Formula	Method	Remark	E$_{form}$ using CH$_{4}$ gas and H$_{2}$ gas as references [eV]
CH$_{3}$C(C)C(CH$_{2}$)CH$_{3}$ adsorbed on the Ru(0001) surface	r2SCAN+rVV10//rev-vdW-DF2	the same calculation in rev-vdW-DF2 missed its lab check	4.18